Computed values

We ran r2SCAN meta-GGA on an O vacancy (charge +1; the missing O was bonded to 2 In and 1 Zn; nearest metals In at 2.0 Å, Zn at 2.1 Å, In at 2.2 Å, In at 3.1 Å and In at 3.3 Å) in amorphous In-Zn oxide (In:Zn = 1:1) (remark: not checked against measurements; a learned potential made the glass; it may ionize in a larger cell; this form is never the stable one in HSE06) and found that its standard deviation σ of the entire In, Ga and H hyperfine pattern in ESR is 331.7 mT, its standard deviation of the complete electron paramagnetic resonance line shape from hyperfine coupling to all indium, gallium and hydrogen nuclei but the single largest contributor is 24.3 mT and its spin participation number divided by the number of atoms in the cell (N ≈ 160) is 0.049.
When an O vacancy (charge +1; the missing O was bonded to 1 Ga and 2 Zn; nearest metals Ga at 1.8 Å, Zn at 2.0 Å, Zn at 2.2 Å, Zn at 3.0 Å and Ga at 3.6 Å) in amorphous InGaZnO4 of low density (5.24 g/cm³) is calculated with HSE06 on r²SCAN geometries (remark: not checked against measurements; a learned potential made the glass; this form is never the stable one in HSE06), the standard deviation σ of the entire In, Ga and H hyperfine pattern in ESR is 55.0 mT, the standard deviation of the complete electron paramagnetic resonance line shape from hyperfine coupling to all indium, gallium and hydrogen nuclei but the single largest contributor is 7.3 mT and the spin participation number divided by the number of atoms in the cell (N ≈ 170) is 0.039.
When an O vacancy holding one H (charge 0; as H on metal; the missing O was bonded to 3 Ga; nearest metals Ga at 1.8 Å, Ga at 2.0 Å, Ga at 2.1 Å, Ga at 3.2 Å and Ga at 3.4 Å) in amorphous ternary oxide containing gallium and zinc in a mole ratio of 5 to 1 is calculated with HSE06 on r²SCAN geometries (remark: not checked against measurements; a learned potential made the glass; it may ionize in a larger cell; this form is never the stable one in HSE06), the standard deviation σ of the entire In, Ga and H hyperfine pattern in ESR is 190.0 mT, the standard deviation of the complete electron paramagnetic resonance line shape from hyperfine coupling to all indium, gallium and hydrogen nuclei but the single largest contributor is 11.1 mT and the spin participation number divided by the number of atoms in the cell (N ≈ 170) is 0.019.
When an O vacancy holding two H (charge +1; as H2; the missing O was bonded to 1 In and 2 Ga; nearest metals Ga at 2.1 Å, In at 2.5 Å, Ga at 2.6 Å, Ga at 2.9 Å and Ga at 3.4 Å) in amorphous phase of In-Ga-Zn-O with 1:4:1 cation stoichiometry is calculated with r2SCAN meta-GGA (remark: not checked against measurements; a learned potential made the glass; this form is never the stable one in HSE06), the standard deviation σ of the entire In, Ga and H hyperfine pattern in ESR is 64.0 mT, the standard deviation of the complete electron paramagnetic resonance line shape from hyperfine coupling to all indium, gallium and hydrogen nuclei but the single largest contributor is 27.6 mT and the spin participation number divided by the number of atoms in the cell (N ≈ 170) is 0.043.
When interstitial H (charge 0; as H on metal; nearest metals Zn at 1.8 Å, Ga at 2.5 Å, Ga at 2.9 Å, Ga at 3.0 Å and Ga at 3.1 Å) in amorphous phase of In-Ga-Zn-O with 1:2:1 cation stoichiometry is calculated with LAK on r²SCAN geometries (remark: not checked against measurements; a learned potential made the glass; this form is never the stable one in HSE06), the standard deviation σ of the entire In, Ga and H hyperfine pattern in ESR is 20.3 mT, the standard deviation of the complete electron paramagnetic resonance line shape from hyperfine coupling to all indium, gallium and hydrogen nuclei but the single largest contributor is 3.5 mT and the spin participation number divided by the number of atoms in the cell (N ≈ 170) is 0.028.
When an O vacancy (charge +1; the missing O was bonded to 2 Ga and 1 Zn; nearest metals Ga at 1.9 Å, Ga at 1.9 Å, Zn at 2.8 Å, Ga at 3.2 Å and Ga at 3.3 Å) in amorphous phase of In-Ga-Zn-O with 1:3:2 cation stoichiometry is calculated with HSE06 on r²SCAN geometries (remark: not checked against measurements; a learned potential made the glass; this form is never the stable one in HSE06), the standard deviation σ of the entire In, Ga and H hyperfine pattern in ESR is 49.2 mT, the standard deviation of the complete electron paramagnetic resonance line shape from hyperfine coupling to all indium, gallium and hydrogen nuclei but the single largest contributor is 25.7 mT and the spin participation number divided by the number of atoms in the cell (N ≈ 170) is 0.041.
When interstitial H (charge 0; as H on metal; nearest metals Zn at 1.7 Å, In at 2.5 Å, Zn at 3.1 Å, In at 3.1 Å and In at 3.3 Å) in amorphous phase of In-Ga-Zn-O with 5:1:6 cation stoichiometry is calculated with HSE06 on r²SCAN geometries (remark: not checked against measurements; a learned potential made the glass; the structure isn't a minimum in HSE06; this form is never the stable one in HSE06), the standard deviation σ of the entire In, Ga and H hyperfine pattern in ESR is 20.1 mT, the standard deviation of the complete electron paramagnetic resonance line shape from hyperfine coupling to all indium, gallium and hydrogen nuclei but the single largest contributor is 12.6 mT and the spin participation number divided by the number of atoms in the cell (N ≈ 160) is 0.028.
When interstitial H (charge 0; as H on metal; nearest metals Zn at 1.8 Å, Zn at 1.8 Å, Zn at 2.1 Å, Zn at 2.4 Å and Ga at 3.0 Å) in amorphous phase of In-Ga-Zn-O with 1:3:6 cation stoichiometry is calculated with r2SCAN meta-GGA (remark: not checked against measurements; a learned potential made the glass; the structure isn't a minimum in HSE06; this form is never the stable one in HSE06), the standard deviation σ of the entire In, Ga and H hyperfine pattern in ESR is 11.6 mT, the standard deviation of the complete electron paramagnetic resonance line shape from hyperfine coupling to all indium, gallium and hydrogen nuclei but the single largest contributor is 5.5 mT and the spin participation number divided by the number of atoms in the cell (N ≈ 150) is 0.077.
When an O vacancy (charge +1; the missing O was bonded to 1 In and 2 Zn; nearest metals In at 1.7 Å, Zn at 2.1 Å, Zn at 2.7 Å, In at 3.6 Å and In at 3.6 Å) in amorphous ternary oxide containing indium and zinc in a mole ratio of 5 to 1 is calculated with LAK on r²SCAN geometries (remark: not checked against measurements; a learned potential made the glass; this form is never the stable one in HSE06), the standard deviation σ of the entire In, Ga and H hyperfine pattern in ESR is 357.0 mT, the standard deviation of the complete electron paramagnetic resonance line shape from hyperfine coupling to all indium, gallium and hydrogen nuclei but the single largest contributor is 12.3 mT and the spin participation number divided by the number of atoms in the cell (N ≈ 170) is 0.038.
When an O vacancy holding one H (charge 0; as H on metal; the missing O was bonded to 3 Ga; nearest metals Ga at 1.6 Å, Ga at 1.8 Å, Ga at 2.0 Å, Ga at 3.2 Å and Ga at 3.4 Å) in Ga2O3 in the amorphous state is calculated with LAK on r²SCAN geometries (remark: not checked against measurements; a learned potential made the glass; this form is never the stable one in HSE06), the standard deviation σ of the entire In, Ga and H hyperfine pattern in ESR is 80.5 mT, the standard deviation of the complete electron paramagnetic resonance line shape from hyperfine coupling to all indium, gallium and hydrogen nuclei but the single largest contributor is 62.9 mT and the spin participation number divided by the number of atoms in the cell (N ≈ 180) is 0.048.
When an O vacancy (charge +1; the missing O was bonded to 2 In and 1 Zn; nearest metals In at 2.0 Å, Zn at 2.1 Å, In at 2.2 Å, Ga at 3.5 Å and In at 3.5 Å) in amorphous phase of In-Ga-Zn-O with 4:2:3 cation stoichiometry is calculated with HSE06 on r²SCAN geometries (remark: not checked against measurements; a learned potential made the glass; it may ionize in a larger cell; this form is never the stable one in HSE06), the standard deviation σ of the entire In, Ga and H hyperfine pattern in ESR is 381.0 mT, the standard deviation of the complete electron paramagnetic resonance line shape from hyperfine coupling to all indium, gallium and hydrogen nuclei but the single largest contributor is 122.9 mT and the spin participation number divided by the number of atoms in the cell (N ≈ 170) is 0.048.
When an O vacancy (charge +1; the missing O was bonded to 1 In and 3 Zn; nearest metals Zn at 1.9 Å, Zn at 1.9 Å, Zn at 2.5 Å, In at 2.6 Å and In at 3.3 Å) in amorphous ternary oxide containing indium and zinc in a mole ratio of 1 to 3 is calculated with HSE06 on r²SCAN geometries (remark: not checked against measurements; a learned potential made the glass; it may ionize in a larger cell; this form is never the stable one in HSE06), the standard deviation σ of the entire In, Ga and H hyperfine pattern in ESR is 16.8 mT, the standard deviation of the complete electron paramagnetic resonance line shape from hyperfine coupling to all indium, gallium and hydrogen nuclei but the single largest contributor is 13.0 mT and the spin participation number divided by the number of atoms in the cell (N ≈ 150) is 0.078.
We ran LAK on r²SCAN geometries on an O vacancy (charge +1; the missing O was bonded to 1 In, 1 Ga and 2 Zn; nearest metals Zn at 2.2 Å, Ga at 2.3 Å, In at 2.5 Å, Zn at 2.7 Å and Zn at 2.9 Å) in amorphous phase of In-Ga-Zn-O with 1:1:2 cation stoichiometry (remark: not checked against measurements; a learned potential made the glass; this form is never the stable one in HSE06) and found that its standard deviation σ of the entire In, Ga and H hyperfine pattern in ESR is 66.6 mT, its standard deviation of the complete electron paramagnetic resonance line shape from hyperfine coupling to all indium, gallium and hydrogen nuclei but the single largest contributor is 6.9 mT and its spin participation number divided by the number of atoms in the cell (N ≈ 160) is 0.045.
When an O vacancy (charge +1; the missing O was bonded to 3 In and 1 Ga; nearest metals Ga at 1.7 Å, In at 2.2 Å, In at 2.5 Å, In at 2.9 Å and In at 3.4 Å) in amorphous In-Ga-Zn oxide (In:Ga:Zn = 3:1:1) is calculated with LAK on r²SCAN geometries (remark: not checked against measurements; a learned potential made the glass; this form is never the stable one in HSE06), the standard deviation σ of the entire In, Ga and H hyperfine pattern in ESR is 195.8 mT, the standard deviation of the complete electron paramagnetic resonance line shape from hyperfine coupling to all indium, gallium and hydrogen nuclei but the single largest contributor is 32.2 mT and the spin participation number divided by the number of atoms in the cell (N ≈ 170) is 0.055.
When an O vacancy holding one H (charge 0; as H on metal; the missing O was bonded to 4 Zn; nearest metals Zn at 1.8 Å, Zn at 1.8 Å, Zn at 2.2 Å, Zn at 2.7 Å and Zn at 3.3 Å) in amorphous ternary oxide containing gallium and zinc in a mole ratio of 1 to 5 is calculated with HSE06 on r²SCAN geometries (remark: not checked against measurements; a learned potential made the glass; it may ionize in a larger cell; this form is never the stable one in HSE06), the standard deviation σ of the entire In, Ga and H hyperfine pattern in ESR is 3.8 mT, the standard deviation of the complete electron paramagnetic resonance line shape from hyperfine coupling to all indium, gallium and hydrogen nuclei but the single largest contributor is 0.7 mT and the spin participation number divided by the number of atoms in the cell (N ≈ 150) is 0.045.
When interstitial H (charge 0; as H on metal; nearest metals Zn at 1.7 Å, In at 2.0 Å, Zn at 2.3 Å, In at 2.8 Å and In at 2.9 Å) in amorphous ternary oxide containing indium and zinc in a mole ratio of 1 to 2 is calculated with LAK on r²SCAN geometries (remark: not checked against measurements; a learned potential made the glass; the structure isn't a minimum in HSE06; this form is never the stable one in HSE06), the standard deviation σ of the entire In, Ga and H hyperfine pattern in ESR is 22.3 mT, the standard deviation of the complete electron paramagnetic resonance line shape from hyperfine coupling to all indium, gallium and hydrogen nuclei but the single largest contributor is 11.9 mT and the spin participation number divided by the number of atoms in the cell (N ≈ 160) is 0.063.
When an O vacancy (charge +1; the missing O was bonded to 2 Ga and 1 Zn; nearest metals Ga at 1.8 Å, Zn at 2.5 Å, Ga at 2.7 Å, Zn at 3.6 Å and Ga at 3.7 Å) in amorphous Ga-Zn oxide (Ga:Zn = 1:1) is calculated with LAK on r²SCAN geometries (remark: not checked against measurements; a learned potential made the glass; this form is never the stable one in HSE06), the standard deviation σ of the entire In, Ga and H hyperfine pattern in ESR is 141.9 mT, the standard deviation of the complete electron paramagnetic resonance line shape from hyperfine coupling to all indium, gallium and hydrogen nuclei but the single largest contributor is 3.5 mT and the spin participation number divided by the number of atoms in the cell (N ≈ 160) is 0.022.
We ran r2SCAN meta-GGA on an O vacancy holding one H (charge 0; as H on metal; the missing O was bonded to 2 Ga and 1 Zn; nearest metals Zn at 1.6 Å, Ga at 1.8 Å, Zn at 3.0 Å, Ga at 3.0 Å and Zn at 3.4 Å) in amorphous Ga-Zn oxide (Ga:Zn = 1:2) (remark: not checked against measurements; a learned potential made the glass; this form is never the stable one in HSE06) and found that its standard deviation σ of the entire In, Ga and H hyperfine pattern in ESR is 42.1 mT, its standard deviation of the complete electron paramagnetic resonance line shape from hyperfine coupling to all indium, gallium and hydrogen nuclei but the single largest contributor is 1.0 mT and its spin participation number divided by the number of atoms in the cell (N ≈ 160) is 0.051.